r²SCAN on HSE06 geometries run on zinc-blende GaAs (space group F-43m), O on As's site next to interstitial H, charge +1, spin 1/2, about Cs symmetry, nucleus: As with 4 Ga at 2.45 Å, 6.09 Å from the atom with the most spin, mean of 2 alike (remark: this charge is never the stable one; the isotropic part lacks core polarization; in a test radical the isotropic part was over 25% off the all-electron value) finished: isotropic part of the ⁷⁵As hyperfine interaction = 36.2 MHz, axial component T of the As-75 hyperfine tensor (A∥ = a_iso + 2T) = 6.54 MHz